Calculated properties

wurtzite GaN with Be on 16.7% of the cation sites and Hf on 16.7% of the cation sites, stress-free, one quasi-random Ga32Be8Hf8N48 cell by r²SCAN+rVV10 → effective CN of N 3.9, mean bond distance of N to its bonded neighbours 1.936 Å